At the transition-state theory on rev-vdW-DF2//r²SCAN+rVV10 level, the reaction WF6 → WF5* + F* at a full inhibitor layer of bis(dimethylamino)dimethylsilane (bound by SiMe2(NMe2)2 + H* → SiC4H12N* + C2H7N; 2.1 per nm²), less one molecule per cell, on a-SiO$_2$ (4.1 OH/nm²) (10 Pa gas pressure, 1.45 nm² cell) (remark: not checked against measurements; one patch of a glass that a learned potential made; the reference layer relaxed to a lower form; the slab has a lower form; with estimated vibrations) shows a common logarithm of the forward reaction rate coefficient (per second, from the adsorbed state) at 400 °C of -2.6.